a single Cu adatom at a B step (with a triangular microfacet), with Co in every second site of its edge, of Cu(111) / transition-state theory on RPBE with PBEsol's prefactor (remark: the same calculation in r2SCAN+rVV10 missed its lab check on barriers; the added element's arrangement is assumed) / single-path rate of adatom descent at the step via the hopping mechanism at 25 °C: 1.3e+07 s⁻¹ / single-path rate of adatom descent at the step via the hopping mechanism at 100 °C: 1.4e+08 s⁻¹ / single-path rate of adatom descent at the step via the hopping mechanism at 250 °C: 2.2e+09 s⁻¹ / single-path rate of adatom descent at the step via the hopping mechanism at 400 °C: 9.9e+09 s⁻¹